Calculated properties

amorphous phase of Nb<sub>2</sub>O<sub>5</sub>, one Ar atom, at one cell's lowest site, centred 2.89 Å from the nearest atom of the undisturbed glass, closest contact Ar to O 2.95 Å by rev-vdW-DF2 on r²SCAN+rVV10 geometries (remark: not checked against measurements; a learned potential made the glass) => incorporation energy E<sub>inc</sub> (free-gas reference, negative means bound) -0.10 eV
an extra Al atom in amorphous Si4O5N2, charge +3, Fermi level at mid-gap, mean over cells' lowest sites by r²SCAN (remark: not checked against measurements; a learned potential made the glass) => heat of solution relative to bulk Al 4.51 eV, solution energy relative to an isolated Al atom 0.92 eV
Ti<sub>2</sub>AlC in P6<sub>3</sub>/mmc, Cu incorporated on the Al sublattice (CuAl) by PBEsol on r²SCAN geometries (remark: not checked against measurements) => E<sub>sol</sub>(Cu), μ_Cu = E<sub>bulk</sub>(Cu), μ_Al = E<sub>bulk</sub>(Al) 1.50 eV
niobium(III) nitride in P-6m2, Cu interstitial (Cu<sub>i</sub>) by RPBE on r²SCAN geometries (remark: not checked against measurements) => heat of solution of Cu from bulk copper 6.88 eV
amorphous Si-O-C network in which 9% of the atoms are C and none are H (model stoichiometry Si<sub>42</sub>C<sub>10</sub>O<sub>64</sub>), one H2O molecule, at one cell's lowest site, centred 2.61 Å from the nearest atom of the undisturbed glass, closest contact H to O 2.09 Å by PBE0-D3(BJ) on r²SCAN+rVV10 geometries (remark: not checked against measurements; the glass is a bond-switching model; for the intact gas, which may also react with the glass) => incorporation energy E<sub>inc</sub> (free-gas reference, negative means bound) -0.51 eV
densified SiO<sub>2</sub> glass, one Kr atom, at one cell's lowest site, centred 2.95 Å from the nearest atom of the undisturbed glass, closest contact Kr to O 3.03 Å by r²SCAN+rVV10 (remark: not checked against measurements; the glass is a bond-switching model) => incorporation energy E<sub>inc</sub> (free-gas reference, negative means bound) -0.05 eV, ZPE correction to E<sub>sol</sub> 0.01 eV
amorphous Sc2O3, one H2O molecule, at one cell's lowest site, centred 1.58 Å from the nearest atom of the undisturbed glass, closest contact H to O 1.40 Å by r²SCAN+rVV10 (remark: not checked against measurements; a learned potential made the glass; bonds of the glass change; for the intact gas, which may also react with the glass) => incorporation energy E<sub>inc</sub> (free-gas reference, negative means bound) -0.55 eV, ZPE correction to E<sub>sol</sub> 0.07 eV
interstitial Cu in amorphous W<sub>4</sub>N, relaxed from the largest voids, mean over sites by PBEsol on r²SCAN geometries (remark: not checked against measurements; a learned potential made the glass; the glass settled further at some sites) => heat of solution relative to bulk Cu 1.09 eV
RuSi in Pm-3m, Cl trapped at a vacancy of Si, Cl next to 8 Ru and 6 Si, including the vacancy's formation, Cl taken from Cl2 gas, removed Si referred to the pure element by r²SCAN+rVV10 on rescaled r²SCAN geometries (remark: not checked against measurements) => solution energy E<sub>sol</sub> excluding zero-point energy 4.05 eV, solution energy E<sub>sol</sub> with r²SCAN ZPE 4.07 eV
Ti in P63/mmc, interstitial O, most stable site, O next to 6 Ti, O taken from H2O with release of H2 by PBEsol on rescaled r²SCAN geometries (remark: the same calculation in r2SCAN missed its lab check on heats of solution) => solution energy E<sub>sol</sub> excluding zero-point energy -3.20 eV, solution energy E<sub>sol</sub> with r²SCAN ZPE -3.41 eV
RuTi in Pm-3m, Co incorporated on the Ti sublattice (CoTi) by optB86b-vdW on r²SCAN geometries (remark: not checked against measurements) => E<sub>sol</sub>(Co), μ_Co = E<sub>bulk</sub>(Co), μ_Ti = E<sub>bulk</sub>(Ti) 2.14 eV
amorphous phase of HfSiO<sub>4</sub>, one He atom, at one cell's lowest site, centred 2.7 Å from the nearest atom of the undisturbed glass, closest contact He to O 2.72 Å by r²SCAN on r²SCAN+rVV10 geometries (remark: not checked against measurements; a learned potential made the glass) => incorporation energy E<sub>inc</sub> (free-gas reference, negative means bound) 0.02 eV
dititanium nitride in P4<sub>2</sub>/mnm, one C atom captured by the Ti monovacancy, C next to 6 Ti and 1 N, including the vacancy's formation, C taken from diamond, removed Ti referred to the pure element by RPBE on rescaled r²SCAN geometries (remark: not checked against measurements) => solution energy E<sub>sol</sub> excluding zero-point energy 2.88 eV
interstitial Cu in amorphous TeO<sub>2</sub>, charge 0, mean over cells' lowest sites by HSE06 on r²SCAN geometries (remark: not checked against measurements; a learned potential made the glass) => solution energy relative to an isolated Cu atom -2.11 eV
hydrogenated amorphous silicon (a-Si:H) containing 10% hydrogen (H<sub>12</sub>Si<sub>108</sub> supercell), one CH4 molecule, at one cell's lowest site, centred 2.53 Å from the nearest atom of the undisturbed glass, closest contact H to H 2.21 Å by r²SCAN on r²SCAN+rVV10 geometries (remark: not checked against measurements; a learned potential made the glass) => incorporation energy E<sub>inc</sub> (free-gas reference, negative means bound) -0.02 eV
moly disilicide in I4/mmm, Au interstitial (Au<sub>i</sub>) by optB86b-vdW on r²SCAN geometries (remark: not checked against measurements; may not be converged with the cell's size) => heat of solution of Au from bulk gold 5.53 eV
interstitial Mo in amorphous In<sub>2</sub>O<sub>3</sub>, charge 0, mean over cells' lowest sites by r²SCAN+rVV10 on r²SCAN geometries (remark: not checked against measurements; a learned potential made the glass; charge or spin leaves the guest in some cells) => heat of solution relative to bulk Mo -0.35 eV, solution energy relative to an isolated Mo atom -6.33 eV
titanium disilicide in Fddd, O interstitial (O<sub>i</sub>), most stable site, O taken from O2 gas by PBEsol on rescaled r²SCAN geometries (remark: not checked against measurements) => solution energy E<sub>sol</sub> excluding zero-point energy -1.04 eV, solution energy E<sub>sol</sub> with r²SCAN ZPE -1.00 eV
Ru atom inserted into amorphous SiBCN containing 8% H, charge 0, mean over cells' lowest sites by HSE06 on r²SCAN geometries (remark: not checked against measurements; the glass is a bond-switching model; the guest binds to a flaw of the glass in some cells; the glass settled further in some cells) => solution energy relative to an isolated Ru atom -4.89 eV
one additional Mo atom in an H-free amorphous SiOC network with 9% C, charge +1, Fermi level at mid-gap, mean over cells' lowest sites by r²SCAN+rVV10 on r²SCAN geometries (remark: not checked against measurements; the glass is a bond-switching model) => heat of solution relative to bulk Mo 3.89 eV, solution energy relative to an isolated Mo atom -2.10 eV
Ti3SiC2 in P63/mmc, Al on Si's site by r²SCAN (remark: not checked against measurements) => E<sub>sol</sub>(Al), μ_Al = E<sub>bulk</sub>(Al), μ_Si = E<sub>bulk</sub>(Si) 0.24 eV
interstitial Mo in amorphous GeO<sub>2</sub>, charge +1, Fermi level at mid-gap, mean over cells' lowest sites by r²SCAN+rVV10 on r²SCAN geometries (remark: not checked against measurements; a learned potential made the glass) => heat of solution relative to bulk Mo -0.82 eV, solution energy relative to an isolated Mo atom -6.81 eV
molybdenum mononitride in Pnma, Ti interstitial (Ti<sub>i</sub>) by optB86b-vdW on r²SCAN geometries (remark: not checked against measurements; the perfect host can distort, which makes this less sure) => heat of solution of Ti from bulk titanium 5.38 eV
interstitial Re in amorphous Ti<sub>37</sub>Al<sub>27</sub>C<sub>36</sub>, relaxed from the largest voids, mean over sites by r²SCAN (remark: not checked against measurements; a learned potential made the glass) => heat of solution relative to bulk Re 0.04 eV
tantalum(IV) carbide in Fm-3m, Al incorporated on the Ta sublattice (AlTa), rich limits set by the pure elements or spontaneous vacancies, ignoring other compounds by RPBE on r²SCAN geometries (remark: not checked against measurements) => E<sub>sol</sub>(Al), Ta-rich, μ_Al = E<sub>bulk</sub>(Al) 0.69 eV, E<sub>sol</sub>(Al), C-rich, μ_Al = E<sub>bulk</sub>(Al) 0.28 eV
interstitial Cu in amorphous Si<sub>4</sub>O<sub>5</sub>N<sub>2</sub>, charge -1, Fermi level at mid-gap, mean over cells' lowest sites by r²SCAN+rVV10 on r²SCAN geometries (remark: not checked against measurements; a learned potential made the glass) => heat of solution relative to bulk Cu 1.83 eV, solution energy relative to an isolated Cu atom -2.31 eV
nickel monosilicide in Pnma, Mg interstitial (Mg<sub>i</sub>) by optB86b-vdW on r²SCAN geometries (remark: not checked against measurements; it pushes an atom of Ni off its site) => heat of solution of Mg from bulk magnesium 2.80 eV
WSi2 in I4/mmm, Ru on W's site, rich limits set by the pure elements or spontaneous vacancies, ignoring other compounds by PBEsol on r²SCAN geometries (remark: not checked against measurements; may not be converged with the cell's size) => E<sub>sol</sub>(Ru), W-rich, μ_Ru = E<sub>bulk</sub>(Ru) 0.44 eV, E<sub>sol</sub>(Ru), Si-rich, μ_Ru = E<sub>bulk</sub>(Ru) -0.90 eV
interstitial Cu in amorphous Na<sub>2</sub>Si<sub>2</sub>O<sub>5</sub>, charge -1, Fermi level at mid-gap, mean over cells' lowest sites by r²SCAN+rVV10 on r²SCAN geometries (remark: not checked against measurements; a learned potential made the glass) => heat of solution relative to bulk Cu 3.53 eV, solution energy relative to an isolated Cu atom -0.60 eV
an extra Ca atom in amorphous InGaZnO4, charge +2, Fermi level at mid-gap, mean over cells' lowest sites by HSE06 on r²SCAN geometries (remark: not checked against measurements; a learned potential made the glass) => solution energy relative to an isolated Ca atom -8.13 eV
hafnium(III) nitride in Fm-3m, Na incorporated on the Hf sublattice (NaHf) by PBEsol on r²SCAN geometries (remark: not checked against measurements) => E<sub>sol</sub>(Na), μ_Na = E<sub>bulk</sub>(Na), μ_Hf = E<sub>bulk</sub>(Hf) 1.81 eV
PSG with a cation fraction P/(P + Si) of 1/9 (model Si<sub>32</sub>P<sub>4</sub>O<sub>74</sub>), one CH4 molecule, at one cell's lowest site, centred 2.77 Å from the nearest atom of the undisturbed glass, closest contact H to O 2.48 Å by rev-vdW-DF2 on r²SCAN+rVV10 geometries (remark: not checked against measurements; the glass is a bond-switching model) => incorporation energy E<sub>inc</sub> (free-gas reference, negative means bound) 0.00 eV